Q: What does r2SCAN+U give for barium calcium uranium oxide (Ba<sub>3</sub>CaU<sub>2</sub>O<sub>9</sub>) (P-3m1)?
A: The distance between the nearest uranium and oxygen atoms is 2.09 Å, the distance between the nearest calcium and oxygen atoms is 2.29 Å and the distance between the nearest barium and oxygen atoms is 2.99 Å.

Task: estimate the r2SCAN meta-GGA result for the Mo-Cr-Ru compound MoCr<sub>4</sub>Ru (F-43m).
Answer: R(450 nm) 58 %, R(550 nm) 67 %, R(633 nm) 70 % and R(650 nm) 71 %

Q: What does r2SCAN+rVV10 give for Gd4Se3S4 (C2/m)?
A: The electron DOS mass m<sub>de</sub> is 1.7 m0, the 300 K effective density of conduction-band states N<sub>C</sub> is 5.8e+19 per cm³, the energy separation to the next conduction band of the same spin is 0.39 eV, the effective hole mass is 0.79 m0, the valence-band density-of-states effective mass is 2.1 m0 and the N<sub>V</sub> (300 K) is 7.7e+19 per cm³.

Task: estimate the r2SCAN+rVV10 result for the 121Sb Mössbauer spectrum of TlMnSbCl6 (P312).
Answer: Sb Mössbauer shift δ (w.r.t. InSb) -10.79 mm/s, quadrupolar coupling constant at the Sb nucleus -0.21 mm/s, principal EFG component V<sub>zz</sub> at the Sb site 0.47 ×10²¹ V/m² and Sb quadrupolar asymmetry parameter η<sub>Q</sub> 0.03